First-principles data

(0001) CoMgO₃ surface (space group R-3), 18.0 Å slab
functional: r2SCAN
total magnetic moment per atom: 0.20 Bohr magnetons per atom

vanadium dioxide (space group I4/m)
functional: PBEsol
total magnetic moment per atom: 0.33 Bohr magnetons per atom

NiRh₂Co₅ (space group Cm)
functional: HSE12s
remark: doubtful: the run may have ended in a false, metastable or unconverged electronic or spin state
total magnetic moment per atom: 1.58 Bohr magnetons per atom

(10-10) Mn₂Ge surface (space group P-62m), 11.1 Å slab
functional: PBEsol
total magnetic moment per atom: 1.85 Bohr magnetons per atom